DFT results

Y6WO12 in R-3, #148 was studied in r²SCAN, where its band gap pressure coefficient equals -12.1 meV/GPa, its calculated band-gap deformation potential dE_g/d ln V equals 1.89 eV, its calculated volume deformation potential of the minimum direct band gap equals 2.00 eV and its bulk modulus B equals 156 GPa.